Simulation summary

1. NaH2PO4 (space group Fdd2): DFT-PBEsol formation enthalpy -1.90 eV per atom [observed: NaH2PO4 (P21/c): formation enthalpy -1536.8 kJ/mol, or -1.991 eV/atom (298 K)]
2. CrZrSi4C6 (space group Pmm2), ε_[001] = -3%, uniaxial: DFT-r2SCAN average volume per atom 11.3 Å³ per atom
3. Ba3PbSn2O9 (space group P-3m1): DFT-PBEsol formation enthalpy -2.16 eV per atom
4. MnNaO2 (space group P2/c): GAM magnetic moment per atom 0.00 μB/atom